DD-PBE0 on HSE06 geometries run on α-quartz SiO2 (space group No. 154), pair made of an O interstitial and an O interstitial, spin-1 center in the 0 charge state, symmetry close to C1 finished: sum of O atomic spin populations = 2.00 electrons, sum of Si atomic spin populations = 0.00 electrons